{"compound": "beta-TaNO", "space_group": "P21/c", "method": "DFT (PBEsol)", "remark": "doubtful: it includes the strain energy of another functional's geometry", "formation energy per atom [eV per atom]": -2.01}
{"compound": "fluorite-type CoSi2", "system": "Mn dopant on a Co site, 1 in 8", "method": "DFT (PBEsol)", "N(E) within ~0.4 eV of EF [states/eV per atom]": 0.420, "spin polarization around the Fermi energy [%]": -5.49, "total magnetization of the cell [Bohr magnetons]": 1.441, "largest local spin magnetic moment μ_spin [Bohr magnetons]": 1.006}